{"compound": "BiAl2Pd9", "space_group": "P4/mmm", "method": "r2SCAN", "imaginary part of the interband dielectric function at 0.5 eV": 56, "imaginary part of the interband dielectric function at 0.75 eV": 42, "imaginary part of the interband dielectric function at 1 eV": 34, "imaginary part of the interband dielectric function at 1.25 eV": 44, "imaginary part of the interband dielectric function at 1.5 eV": 40, "imaginary part of the interband dielectric function at 2 eV": 31}
{"compound": "Sr3Pt7Cu2", "space_group": "R-3m", "method": "r2SCAN", "imaginary part of the interband dielectric function at 3 eV": 11, "imaginary part of the interband dielectric function at 5 eV": 5.4}